AgIn$_2$AsSe$_2$ [No. 119] by r2SCAN+rVV10 → rigidity modulus 16.2 GPa, Young's modulus E 44.2 GPa, Poisson's ratio (μ) 0.37, crystal density 5.68 g/cc, K 55.2 GPa, A^U 0.71
C$_9$H$_{12}$N$_6$O$_5$ [No. 2] by r2SCAN+rVV10 → nearest-neighbour H–N distance 1.01 angstrom, nearest-neighbour H–O distance 1.03 angstrom, nearest-neighbour C–H distance 1.09 angstrom, nearest-neighbour C–O distance 1.22 angstrom, nearest-neighbour O–N distance 1.26 angstrom, nearest-neighbour C–N distance 1.32 angstrom
Th$_6$PdSb$_2$ [No. 189] by r2SCAN+rVV10 → size of the Sb NMR quadrupolar coupling C$_Q$ 24.0 MHz, frequency of the uppermost Sb NQR line 7.19 MHz
Rb$_2$CrSnF$_6$ [No. 12] by r2SCAN+U → c-axis electron effective mass 2.2 m_e, effective electron mass in the b direction 2.4 m_e, m$_e$* (⊥ bc) 13 m_e